First-principles data

Formula	Symmetry	Case	Method	Remark	ΔE_sub [eV]
In2SnTe	I-42d	Ge substituting for Sn, 1 in 8	DFT-r2SCAN	-	0.03
PtS4Ti	P-3m1	substitutional Rh impurity at the Pt site, on 1 of 6 sublattice sites	vdW-DF3-opt2	doubtful: it includes the strain energy of another functional's geometry	-0.09
TiAl7	P2/m	Zr substituting for Ti, 1 in 4	DFT-PBEsol	-	-0.08
MoSe2Te2W	Pmm2	substitutional Sb impurity at the Te site (next to 3 W), on 1 of 8 sublattice sites	rev-vdW-DF2	doubtful: it includes the strain energy of another functional's geometry	1.23